At the PBEsol on r2SCAN+rVV10 geometries level, a freestanding (100)-oriented tetragonal HfO2 (P42/nmc) thin film with a thickness of 4 cation layers (Miller indices referred to a 3.6 × 3.6 × 5.2 Å cell, clean surface) (remark: not checked against measurements; the film left that phase as it relaxed, and what it became depends on the search) shows a slab energy in excess of the bulk crystal divided by the total area of both surfaces of 1.153 J m-2, an excess energy over the monoclinic bulk crystal (space group P21/c) of 796.6 meV per cation and a magnitude of the vacuum potential step across the slab of 0.00 eV.
At the one-shot HSE06 on r2SCAN+rVV10 orbitals and geometries level, a free-standing (001) film of 6 cation layers cut from polar orthorhombic (Pca21) ZrO2 (polar axis c, 1×2 cell, with 1 × (OH⁻ added on the positive face and H⁺ added on the negative face) per 53 Å² cell) (remark: not checked against measurements; includes the effect of the field from its faces' net charge) shows a surface excess energy per unit area relative to the parent crystal and gaseous H2O at 0 K, averaged over both sides of 1.339 J m-2 and an E_rel w.r.t. monoclinic P21/c bulk and H2O(g) at 0 K of 434.1 meV per cation.
According to one-shot HSE06 on r2SCAN+rVV10 orbitals and geometries, a freestanding (001)-oriented tetragonal Hf0.5Zr0.5O2 (P42/nmc) thin film with a thickness of 6 cation layers (indexed on a 3.6 × 3.6 × 5.2 Å cell, Hf and Zr in alternate planes, in-plane lattice relaxed, with areas as cut, bare) (remark: not checked against measurements; the film left that phase as it relaxed, and what it became depends on the search) has a slab energy in excess of the bulk crystal divided by the total area of both surfaces of 0.803 J m-2 and an excess energy over the monoclinic bulk crystal (space group P21/c) of 339.8 meV per cation.
At the LDA on r2SCAN+rVV10 geometries level, a free-standing (0001) film of 10 cation layers cut from wurtzite (P63mc) ZnO (bare) (remark: not checked against measurements; the relaxation didn't fully converge; unsure, as the film's gap is nearly or fully closed in r2SCAN+rVV10; includes the effect of the field from its faces' net charge) shows a slab energy in excess of the bulk crystal divided by the total area of both surfaces of 1.864 J m-2 and a total energy with respect to the bulk wurtzite structure (space group P63mc) of 210.4 meV per cation.
According to r2SCAN+rVV10, a freestanding AlN thin film with (0001) orientation and 6 cation layers derived from the wurtzite structure (P63mc) (2×2 supercell, 4 F⁻ adsorbed on the positive surface and as many H⁺ on the negative surface per 33 Å² cell) (remark: not checked against measurements; unsure, as the film's gap is nearly or fully closed in r2SCAN+rVV10; includes the effect of the field from its faces' net charge) has a surface excess energy per unit area relative to the parent crystal and gaseous HF at 0 K, averaged over both sides of 0.168 J m-2, an E − E(bulk P63mc wurtzite + free HF) at 0 K of 29.2 meV per cation and a reaction energy relative to the bare film per pair of charges added to the surfaces, with uptake of HF (negative if favorable) of -3.988 eV.
At the PBEsol on r2SCAN+rVV10 geometries level, a free-standing brookite TiO2(010) slab with 2 cation layers (Miller indices referred to a 9.2 × 5.4 × 5.1 Å cell, clean surface) (remark: not checked against measurements; the film left that phase as it relaxed, and what it became depends on the search) shows a slab energy in excess of the bulk crystal divided by the total area of both surfaces of 0.785 J m-2 and a magnitude of the vacuum potential step across the slab of 0.00 eV.